Within r²SCAN+rVV10, bis(2,4-dimethylpentadienyl)ruthenium adsorbed on a full inhibitor layer of (dimethylamino)trimethylsilane (bound by SiMe3(NMe2) → SiC5H14N* + ½ H2; 1.9 per nm²) on Ru(0001) (clean surface) (1.57 nm² cell) is found to have a shortest distance from the molecule's H to an inhibitor's H of 2.12 Å, a height of the precursor's Ru above the undisturbed layer's top heavy atom of 2.3 Å and a net Bader charge of the adsorbed molecule of 0.01 e.